{"formula": "reaction Ta(N(CH3)2)3(NH2)* → Ta(N(CH3)2)2(NH2)* + N(CH3)2* on N-terminated ε-TaN(10-11)", "xc": "rev-vdW-DF2", "Ta-N bond length in the transition state (breaking bond) [Å]": 3.48, "magnitude of the TS imaginary frequency with the slab atoms held fixed [cm⁻¹]": 33, "net Bader charge on the adsorbate in the activated complex [e]": -0.46, "ΔE_ZPE‡ for the forward reaction [eV]": -0.08}